Calculated properties

crystal & case & theory & effective coordination of Ti atoms & average bond length of Ti [angstrom] & effective coordination of N atoms & average bond length of N [angstrom] \\
\hline
rocksalt-structured Al$_{0.75}$Sc$_{0.25}$N with 8.33% of its cation sites taken by Zn and 8.33% by Ti & fully relaxed Al$_{28}$Sc$_{12}$Ti$_4$Zn$_4$N$_{48}$ supercell, one special quasi-random structure & r²SCAN+rVV10 & 5.8 & 2.072 & 5.7 & 2.090 \\